DFT results

amorphous Ga2O3, O atom (neighbours Ga at 1.84 Å (which has 4 O), Ga at 1.90 Å (5 O), Ga at 1.91 Å (3 O); 3.06 Å from the defect) at an O vacancy (charge 0; the missing O was bonded to 3 Ga; nearest metals Ga at 1.5 Å, Ga at 1.7 Å, Ga at 2.2 Å, Ga at 3.3 Å and Ga at 3.5 Å) | HSE06 on r2SCAN geometries (remark: such values missed their lab check; a learned potential made the glass) | ¹⁷O quadrupole coupling C_Q (eQV_zz/h) 5.81 MHz | EFG asymmetry parameter η 0.21
monoclinic HfO2, H–H defect pair (H_i–H_i), charge +1, spin 1/2, about C1 symmetry, nucleus: Hf with 7 O at 2.05 to 2.24 Å, 3.33 Å from the atom with the most spin | DD-PBE0 on HSE06 geometries (remark: this charge is never the stable one) | integrated spin magnetization in the atom's Voronoi volume 0.033 electrons
a-In–Ga–Zn–O with cation ratio In:Ga:Zn = 1:3:6, O atom (neighbours Ga at 1.84 Å (which has 4 O), Zn at 2.00 Å (4 O), Zn at 2.03 Å (4 O), Zn at 2.04 Å (5 O)), defect-free, quenched sample 1, 1 eV broadening, energy scale calibrated to ZnO's measured peak | r2SCAN with a full core hole (remark: such values missed their lab check; a learned potential made the glass) | O K-edge absorption threshold (taken at a cross-section of 0.25 Mb) 532.62 eV | centroid energy of the O K-edge absorption spectrum between 528 and 548 eV 538.69 eV | oxygen K-shell absorption peak energy Ep (only peak) 537.2 eV
the aqueous cleavage of the P-O bond of PO(OH)2-OSi(OH)3 (a cluster model of phosphosilicate glass) by water (helped by H3PO4), 3 further explicit waters, etchant at 1 mol/L, associative path | LC-ωPBE-D3(BJ)/SMD//B3LYP-D4 (remark: this method missed its lab check) | free energy of activation ΔG_act (25 °C, max. rise from reactants or any prior minimum) 102.0 kJ/mol | log10 of the Eyring rate constant per bond (s⁻¹) at 25 °C and 1 M etchant -5.1
reaction AlO(OH)(g) → AlO(g) + OH(g) | B2GP-PLYP-D3(BJ)//ωB97X-D3(BJ) (remark: not checked against measurements) | BDE at 0 K 4.96 eV
w-AlN, Ca substitutional on Al (Ca_Al), net spin 1 μB at charge 0 and 0 μB at charge -1 | hybrid DFT (HSE06) (remark: the carrier changes its orbital on the way; from an extrapolated curve; such barriers missed their lab check, and real ones can be far lower) | Eb,p (classical, CC diagram, q = -1 before capture) 0.04 eV
wurtzite GaN with Be on 12.5% of the cation sites and Si on 12.5% of the cation sites, stress-free, one quasi-random Ga36Be6Si6N48 cell | DFT (LDA) (remark: the same calculation in r2SCAN+rVV10 missed its lab check) | electronic dielectric constant in the basal plane 5.43 | high-frequency dielectric constant parallel to the c axis 5.64
the reaction CH* → C* + H* on Mo(111) | RPBE//rev-vdW-DF2 (remark: not checked against measurements) | ΔEr (each adsorbed species calculated separately) 0.00 eV
slab of Si(110) whose top-layer atoms are each capped with one H, etch step (*Si)(*SiH)2SiH + H2(g) → (*SiH)2SiH2 + *SiH (H2 breaking the Si-Si back bond), 1.25 nm² cell | transition-state theory on HSE06-D3(BJ)//r2SCAN+rVV10 (remark: r2SCAN+rVV10 missed its lab check on barriers) | log base 10 of the number of barrier crossings per second per open site from the gas at 25 °C and 1 Torr -40.6 | log base 10 of the number of barrier crossings per second per open site from the gas at 250 °C and 1 Torr -21.2 | log base 10 of the number of barrier crossings per second per open site from the gas at 600 °C and 1 Torr -10.9
Rh (Fm-3m), substitutional Sb (Sb_Rh) | DFT (r2SCAN) | ΔV_rel, 216-site supercell 5.7 Å3 | distance from the point-defect atom to the closest rhodium atom 2.73 Å | Bader charge on the Sb point-defect atom 0.72 e
Si vacancy near the Si3N4/Si(001) interface, 5.5 Å into the Si from interface 2, at a site bonded to 4 Si, Fermi level at the VBM of Si, against Si | hybrid DFT (HSE06) (remark: one site in one model; not checked against measurements) | E_f (q = 0) 2.62 eV | E_f (q = -1) 3.70 eV | E_f (q = -2) 5.00 eV
Ta(NH2)(HI)I adsorbate on an ε-TaN(10-11) slab with N termination | r2SCAN+rVV10//rev-vdW-DF2 (remark: the same calculation in rev-vdW-DF2 missed its lab check; some starts fell apart, so it may be short-lived) | ΔEf [Ta(s), HI(g), NH3(g), H2(g) reference] -4.22 eV